* RbNa₂AsS₄ [#121]: r2SCAN+rVV10 ab-plane effective electron mass 0.90 m_e, electron effective mass m_e* along the c direction 0.66 m_e
* bismuth oxide [#60]: r2SCAN electron effective mass along [100] 0.40 m_e, electron effective mass m_e* along the c direction 0.53 m_e, electron effective mass along the b axis 1.0 m_e
* C3H8ON2 [P21212]: r2SCAN+rVV10 electron effective mass along the b axis 0.90 m_e, electron effective mass along [100] 1.1 m_e, electron effective mass m_e* along the c direction 1.4 m_e
* HgZr2I4 [C2/m]: r2SCAN+rVV10 electron effective mass along the b axis 0.41 m_e, m_e* at 23° from the ab-plane normal 1.4 m_e, effective mass of electrons at an angle of 4° to [101̄] 4.3 m_e
* Zn3(OH)2F4 [Pnnm]: r2SCAN electron effective mass along the b axis 0.41 m_e, electron effective mass m_e* along the c direction 0.42 m_e, electron effective mass along [100] 0.47 m_e
* C₁₆H₁₄F₂N₂O₂ [#2]: r2SCAN+rVV10 effective mass of electrons at an angle of 16° to [101] 3.5 m_e, conduction-band effective mass 20° off the ac-plane normal 7.8 m_e, electron eff. mass (20° off the (100) normal) 37 m_e
* freieslebenite AgPbSbS₃: r2SCAN effective mass of electrons at an angle of 10° to [101] 0.34 m_e, electron m* at 23° relative to the a axis 0.59 m_e, electron effective mass along the b axis 0.66 m_e
* RbKNiH6 [P3m1]: r2SCAN+rVV10 ab-plane effective electron mass 0.79 m_e, electron effective mass m_e* along the c direction 5.1 m_e
* Rb3Pm2DyTe6 [C2/m]: r2SCAN+rVV10 electron effective mass along the b axis 0.42 m_e, electron effective mass along [100] 0.42 m_e, conduction-band effective mass normal to the (001) plane 0.72 m_e
* OsC₆N₄H₈Cl₄ [#2]: r2SCAN+rVV10 effective mass of electrons at an angle of 2° to [101] 2.0 m_e, effective mass of electrons at an angle of 10° to [110] 42 m_e
* Na2CoAuO4 [Amm2]: r2SCAN+U electron effective mass m_e* along the c direction 1.4 m_e, electron effective mass along [100] 1.8 m_e, electron effective mass along the b axis 5.8 m_e
* C₁₀H₁₆Br₄Se [#15]: r2SCAN+rVV10 electron eff. mass (10° off the (100) normal) 16 m_e, electron effective mass along a direction 10° from [001] 45 m_e
* NaMn(SO₄)₂ [#12]: r2SCAN+U electron effective mass along [100] 7.2 m_e, electron effective mass along the b axis 14 m_e
* Rb₂ZnSiTe₄ [#121]: r2SCAN+rVV10 ab-plane effective electron mass 0.37 m_e, electron effective mass m_e* along the c direction 0.39 m_e
* C14H10BrNS [P-1]: r2SCAN+rVV10 electron m* at 20° relative to the a axis 2.0 m_e, electron effective mass m_e* (20° off the b-axis) 3.2 m_e, conduction-band effective mass normal to the (001) plane 9.1 m_e
* Ni(N2H4)3(NO3)2 [P-3c1]: r2SCAN+rVV10 ab-plane effective electron mass 7.0 m_e, electron effective mass m_e* along the c direction 11 m_e
* C5H5CuN6O [P21/c]: r2SCAN+rVV10 electron effective mass along [100] 1.1 m_e, electron effective mass along the b axis 8.0 m_e
* NaMoH₂F₈ [#66]: r2SCAN+U electron effective mass along [100] 42 m_e
* lead hydroxide [#8]: r2SCAN electron effective mass along the b axis 0.42 m_e, electron effective mass along a direction 6° from [001] 0.49 m_e, electron eff. mass (6° off the (100) normal) 0.58 m_e
* C₆H₄F₈N₂P₄ [#2]: r2SCAN+rVV10 effective mass of electrons at an angle of 23° to [111] 1.8 m_e, effective mass of electrons at an angle of 18° to [11̄1̄] 2.2 m_e, effective mass of electrons at an angle of 13° to [011̄] 5.3 m_e
* NaAgPbF6 [P42nm]: r2SCAN ab-plane effective electron mass 0.75 m_e, electron effective mass m_e* along the c direction 0.70 m_e
* RbNaCuBr4 [P-1]: r2SCAN+rVV10 electron effective mass along [100] 0.80 m_e, m_e* at 11° from the ab-plane normal 44 m_e
* Sn₆SiO₈ [#186]: r2SCAN ab-plane effective electron mass 0.46 m_e, electron effective mass m_e* along the c direction 0.55 m_e
* Ag₂In₂GeSe₆ [#9]: r2SCAN+rVV10 effective mass of electrons at an angle of 6° to [101̄] 0.17 m_e, effective mass of electrons at an angle of 7° to [101] 0.20 m_e, electron effective mass along the b axis 0.21 m_e